[r²SCAN-D4/SMD//B3LYP-D4] the aqueous cleavage of the Si-O bond of Si(CH=CH2)(OH)2-OSiH3 (a cluster model of a low-k film or a silane's monolayer) by acid hydrolysis with H3O⁺, 3 further explicit waters, etchant at 1 mol/L, associative path (remark: this method missed its lab check; the change with temperature is unreliable; a structure keeps a stray imaginary mode; probably too high, as the hydronium must stay beside the bond): log10 of the Eyring rate per bond in s⁻¹ (80 °C, 1 mol/L of etchant) = -1.0, log10 of the Eyring rate per bond in s⁻¹ (160 °C, 1 mol/L of etchant) = -0.3
[ωB97M-V/C-PCM//B3LYP-D4] Al–O bond cleavage in AlF2(H2O)-OAl(OH)2(H2O) (a cluster model of Al2O3) by H2O2 in aqueous solution with the reagent's O–O bond left intact, 1 M etchant, 3 more waters treated explicitly, bond from the metal to the incoming group forms first (remark: this method missed its lab check; the change with temperature is unreliable; the metal has fewer neighbors than in many solids, so may react far more easily than its film; the metal may hold too few waters; ωB97M-V's barriers on metals are below measured ones; forms with a further bridge, which can be much lower, were left out): log10 of the Eyring rate per bond in s⁻¹ (80 °C, 1 mol/L of etchant) = 4.6
[PBE0-D3(BJ)/SMD//B3LYP-D4] cleavage of the Al–N bond by H3PO4 in water for the Al(OH)2(H2O)-NHAl(OH)2(H2O) cluster model of AlN, 1 M etchant, 3 more waters treated explicitly, bond from the metal to the incoming group forms first (remark: this method missed its lab check; the change with temperature is unreliable; the metal has fewer neighbors than in many solids, so may react far more easily than its film; the metal may hold too few waters; ωB97M-V's barriers on metals are below measured ones; forms with a further bridge, which can be much lower, were left out): log10 of the Eyring rate per bond in s⁻¹ (80 °C, 1 mol/L of etchant) = 5.3, log10 of the Eyring rate per bond in s⁻¹ (160 °C, 1 mol/L of etchant) = 6.9
[ωB97M-V/C-PCM//B3LYP-D4] aqueous cleavage of the Si-O bond of SiF3-OH by OH⁻, microsolvated by 3 extra waters, 1 mol/L etchant, associative route (remark: this method missed its lab check; the change with temperature is unreliable): log10 of the Eyring rate per bond in s⁻¹ (80 °C, 1 mol/L of etchant) = 1.9
[LC-ωPBE-D3(BJ)/SMD//B3LYP-D4] H2SO4-assisted Si-O hydrolysis step in aqueous etching of SiO2 (modeled by the Si(OH)2F-OSiH3 cluster), 3 additional explicit water molecules, 1 M preassociated etchant, associative pathway (remark: this method missed its lab check; the change with temperature is unreliable): log10 of the Eyring rate per bond in s⁻¹ (80 °C, 1 mol/L of preassociated etchant) = 1.0, log10 of the Eyring rate per bond in s⁻¹ (160 °C, 1 mol/L of preassociated etchant) = 1.2
[LC-ωPBE-D3(BJ)/SMD//B3LYP-D4] Si-N acid hydrolysis step in wet etching of H-rich nitride or polysilazane by aqueous H3O⁺ (cluster model SiH3-NHSiH3), microsolvated by 3 extra waters, 1 mol/L etchant, associative route (remark: this method missed its lab check; the change with temperature is unreliable; rough, as its top isn't a saddle; ωB97M-V's Si-N barriers are far below those from measured etch rates): log10 of the Eyring rate per bond in s⁻¹ (80 °C, 1 mol/L of etchant) = 6.0, log10 of the Eyring rate per bond in s⁻¹ (160 °C, 1 mol/L of etchant) = 6.0
[LC-ωPBE-D3(BJ)/SMD//B3LYP-D4] the aqueous cleavage of the Si-Si bond of SiH(OSiH3)2-SiH3 (a cluster model of silicon's native oxide) by HF2⁻, 3 further explicit waters, etchant at 1 mol/L, associative path (remark: this method missed its lab check; the change with temperature is unreliable; rough, as its top isn't a saddle): log10 of the Eyring rate per bond in s⁻¹ (80 °C, 1 mol/L of etchant) = -0.5
[PBE0-D3(BJ)/SMD//B3LYP-D4] aqueous oxidation of the Si-H bond of Si(OSiH3)(SiH3)2-H (a cluster model of silicon's native oxide) by peracetic acid, 1 M etchant, +3 explicit H2O, multi-step oxidation (remark: this method missed its lab check; the change with temperature is unreliable): log10 of the Eyring rate per bond in s⁻¹ (80 °C, 1 mol/L of etchant) = -2.4
[ωB97M-V/C-PCM//B3LYP-D4] SiF2O(SiH2O) ring + HF2⁻ reaction (aqueous, Si-O cleavage at SiF2-O, strained SiO2 cluster model), microsolvated by 3 extra waters, 1 mol/L etchant, associative route (remark: this method missed its lab check; the change with temperature is unreliable): log10 of the Eyring rate per bond in s⁻¹ (80 °C, 1 mol/L of etchant) = 6.3
[r²SCAN-D4/SMD//B3LYP-D4] aqueous-phase reaction of HF with Si(SiH3)2(OH)-SiH3 (Si cluster model) that breaks the Si-Si bond, microsolvated by 3 extra waters, 1 mol/L etchant, associative route (remark: this method missed its lab check; the change with temperature is unreliable): log10 of the Eyring rate per bond in s⁻¹ (80 °C, 1 mol/L of etchant) = -2.3
[DLPNO-CCSD(T)/CBS//B3LYP-D4 plus ωB97M-V/SMD solvation] Si-Si cleavage by OH⁻(aq) in silicon modeled as the SiH3-SiH3 cluster, microsolvated by 3 extra waters, 1 mol/L etchant, associative route (remark: this method missed its lab check; the change with temperature is unreliable): log10 of the Eyring rate per bond in s⁻¹ (80 °C, 1 mol/L of etchant) = 3.1
[r²SCAN-D4/SMD//B3LYP-D4] Ge-Si oxidation reaction of Ge(SiH3)F2-SiH3 (a molecular model of SiGe) with aqueous peroxyacetic acid, 1 M etchant, +3 explicit H2O, multi-step oxidation (remark: this method missed its lab check; the change with temperature is unreliable; ωB97M-V's barriers for Ge and SiGe are far above those from measured etch rates): log10 of the Eyring rate per bond in s⁻¹ (80 °C, 1 mol/L of etchant) = 2.4
[PBE0-D3(BJ)/SMD//B3LYP-D4] the aqueous cleavage of the Si-O bond of Si(OH)3-OH by H3PO4, 3 further explicit waters, etchant at 1 mol/L, associative path (remark: this method missed its lab check; the change with temperature is unreliable): log10 of the Eyring rate per bond in s⁻¹ (80 °C, 1 mol/L of etchant) = 2.7, log10 of the Eyring rate per bond in s⁻¹ (160 °C, 1 mol/L of etchant) = 2.6
[LC-ωPBE-D3(BJ)/SMD//B3LYP-D4] the aqueous cleavage of the Ge-Si bond of GeH2(OH)-SiH3 (a cluster model of SiGe) by HF, 3 further explicit waters, etchant at 1 mol/L, direct path with no adduct (remark: this method missed its lab check; the change with temperature is unreliable; ωB97M-V's barriers for Ge and SiGe are far above those from measured etch rates): log10 of the Eyring rate per bond in s⁻¹ (80 °C, 1 mol/L of etchant) = -11.8
[r²SCAN-D4/SMD//B3LYP-D4] OH⁻-mediated Sc–O bond scission in the Sc2O3 model cluster Sc(OH)2(H2O)-OSc(OH)2(H2O) in water, 1 M etchant, +3 explicit H2O, hydrolytic cleavage (remark: this method missed its lab check; the change with temperature is unreliable; the metal has fewer neighbors than in many solids, so may react far more easily than its film; the metal may hold too few waters; ωB97M-V's barriers on metals are below measured ones; forms with a further bridge, which can be much lower, were left out): log10 of the Eyring rate per bond in s⁻¹ (80 °C, 1 mol/L of etchant) = 5.7
[LC-ωPBE-D3(BJ)/SMD//B3LYP-D4] OH⁻-mediated Zr–O bond scission in the ZrO2 model cluster Zr(OH)3-OZr(OH)3 in water, 1 M etchant, +3 explicit H2O, hydrolytic cleavage (remark: this method missed its lab check; the change with temperature is unreliable; the metal has fewer neighbors than in many solids, so may react far more easily than its film; the metal may hold too few waters; ωB97M-V's barriers on metals are below measured ones; forms with a further bridge, which can be much lower, were left out): log10 of the Eyring rate per bond in s⁻¹ (80 °C, 1 mol/L of etchant) = 5.3
[ωB97M-V/C-PCM//B3LYP-D4] aqueous cleavage of the Si-C bond of Si(OH)3-C2H5 (a cluster model of a low-k film, as made or after a plasma) by F⁻, microsolvated by 3 extra waters, 1 mol/L etchant, associative route (remark: this method missed its lab check; the change with temperature is unreliable): log10 of the Eyring rate per bond in s⁻¹ (80 °C, 1 mol/L of etchant) = -13.5
[r²SCAN-D4/SMD//B3LYP-D4] the aqueous cleavage of the Si-H bond of SiH(SiH3)2-H (a cluster model of silicon) by water, 3 further explicit waters, in pure water, associative path (remark: this method missed its lab check; the change with temperature is unreliable): log10 of the Eyring rate per bond in s⁻¹ (80 °C, in pure water) = -4.9, log10 of the Eyring rate per bond in s⁻¹ (160 °C, in pure water) = -3.2
[r²SCAN-D4/SMD//B3LYP-D4] cleavage of the Ga–P bond by HF in water for the Ga(OH)2(H2O)-PH2 cluster model of GaP, 1 M etchant, 6 more waters treated explicitly, bond from the metal to the incoming group forms first (remark: this method missed its lab check; the change with temperature is unreliable; the metal has fewer neighbors than in many solids, so may react far more easily than its film; the metal may hold too few waters; ωB97M-V's barriers on metals are below measured ones): log10 of the Eyring rate per bond in s⁻¹ (80 °C, 1 mol/L of etchant) = 4.2
[PBE0-D3(BJ)/SMD//B3LYP-D4] Si-Ge bond oxidation in an aqueous medium with H2SO5 as the oxidizing agent (SiGe represented by a Si(GeH3)(OH)2-GeH3 cluster), microsolvated by 3 additional waters, 1 M etchant with its components preassociated, oxidation in a single step (remark: this method missed its lab check; the change with temperature is unreliable; a structure keeps a stray imaginary mode; ωB97M-V's barriers for Ge and SiGe are far above those from measured etch rates): log10 of the Eyring rate per bond in s⁻¹ (80 °C, 1 mol/L of preassociated etchant) = -0.4, log10 of the Eyring rate per bond in s⁻¹ (130 °C, 1 mol/L of preassociated etchant) = 0.1
[LC-ωPBE-D3(BJ)/SMD//B3LYP-D4] aqueous-phase Si–Br hydrolysis of SiH3-Br by H2O, neat H₂O, associative path, 3 added explicit H₂O (remark: this method missed its lab check; the change with temperature is unreliable; rough, as its top isn't a saddle): log10 of the Eyring rate per bond in s⁻¹ (80 °C, in pure water) = 9.0, log10 of the Eyring rate per bond in s⁻¹ (160 °C, in pure water) = 8.8
[ωB97M-V/C-PCM//B3LYP-D4] the aqueous cleavage of the Ge-O bond of GeCl(OH)2-OGeH3 (a cluster model of GeO2) by H2O2 (keeping its O-O bond), 3 further explicit waters, etchant at 1 mol/L, associative path (remark: this method missed its lab check; the change with temperature is unreliable): log10 of the Eyring rate per bond in s⁻¹ (80 °C, 1 mol/L of etchant) = 4.4
[ωB97M-V/C-PCM//B3LYP-D4] aqueous-phase scission of the silicon–nitrogen bond in Si(CH3)2(NH2)-NHSiH3 (a molecular model for SiCN) by the F⁻ ion, microsolvated by 3 extra waters, 1 mol/L etchant, associative route (remark: this method missed its lab check; the change with temperature is unreliable; ωB97M-V's Si-N barriers are far below those from measured etch rates): log10 of the Eyring rate per bond in s⁻¹ (80 °C, 1 mol/L of etchant) = -3.6
[LC-ωPBE-D3(BJ)/SMD//B3LYP-D4] aqueous cleavage of the Si-O bond of Si(CH3)2(CH2OC(O)(C(CH3)(=CH2)))-OCH3 by OH⁻, microsolvated by 3 extra waters, 1 mol/L etchant, associative route (remark: this method missed its lab check; the change with temperature is unreliable): log10 of the Eyring rate per bond in s⁻¹ (80 °C, 1 mol/L of etchant) = 2.1